Calculated properties

When MnFeGe (Pnma) is calculated with r2SCAN meta-GGA, the ρ_calc is 7.62 g/cm^3, the E_coh per atom is 4.08 eV atom⁻¹ and the density of states at the Fermi energy is 0.309 per eV per atom.

We ran r2SCAN meta-GGA on tetragonal AuCsHg (#129) and found that its total magnetic moment per atom is 0.00 μB/atom.

When Rb2Mn2HCl5 (P4/mmm) is calculated with r2SCAN+U+rVV10, the heat of formation is -1.66 eV atom⁻¹.

We ran r2SCAN meta-GGA on tetragonal BaFIrSn (#129) and found that its heat of formation is -1.85 eV atom⁻¹.

We ran HSE06 hybrid DFT on orthorhombic CaIn₂Te₄ (#66) and found that its computed smallest direct gap is 1.89 eV.

We ran r2SCAN meta-GGA on Na2FeRuO6 (R3) and found that its computed bandgap is 0.61 eV.

We ran r2SCAN meta-GGA on hexagonal Co₄NiY (#194) and found that its ρ_calc is 7.76 g/cm^3, its E_compound − E_competing phases is 39 meV atom⁻¹, its E_coh per atom is 4.72 eV atom⁻¹ and its density of states at the Fermi energy is 0.72 per eV per atom.

When monoclinic AsBiO₂Po (#14) is calculated with r2SCAN+rVV10, the average volume per atom is 21.9 Å³ per atom.

We ran r2SCAN meta-GGA on monoclinic B₂BaO₆Si (#4) and found that its computed smallest direct gap is 6.80 eV.

We ran DFT (PBE) on trigonal CuS₂Sc (#156) and found that its total magnetic moment per atom is 0.00 μB/atom.

When LaOsC (P42/mmc) is calculated with DFT (PBE), the average volume per atom is 19.0 Å³ per atom.

We ran r2SCAN+U+rVV10 fit to orders, Monte Carlo on tetragonal Cl₆MnNiTl₂ (#123) and found that its Néel point from a spin-model fit to magnetic orders is 251 K.